Compound & Symmetry & System & Method & Remark & Result \\
\hline
FeNiCdPb & P4mm & - & DFT (PBEsol) & - & average volume per atom 16 A^3/atom \\
cubic perovskite barium zirconate & - & (111) biaxial strain, ε = +1% & DFT (PBE) & - & lowest ω$_{opt}$(Γ) (< 0 if imaginary) 75.34 cm^-1 \\
B$_{3}$PAsSb & Cm & - & DFT (PBEsol) & - & bulk modulus K 135 GPa \\
Pb$_{3}$Nb$_{2}$SnO$_{9}$ & Cm & - & DFT (r2SCAN) & - & Nb-site bond distance averaged over the first neighbor shell 1.986 Å \\
HfWAlC & P-6m2 & at 2 GPa & DFT (PBEsol) & - & D(E) averaged from about 0.2 eV below to about 0.2 eV above E$_{F}$ 0.532 states/eV per atom \\
Al4PAsSb2 & Cm & +2% biaxial strain in the (100) plane & PBE+D3(BJ) & - & average volume per atom 26 A^3/atom \\
VO$_{2}$ (vanadium dioxide) & P4$_{2}$/mnm & with the lattice vectors of SnO$_{2}$ & hybrid DFT (HSE06) & - & maximum local spin moment 0.969 μ_B \\
YScGa$_{2}$N$_{4}$ & P4/mmm & - & DFT-LDA & doubtful: it includes the strain energy of another functional's geometry & enthalpy of formation -1.1 eV per atom \\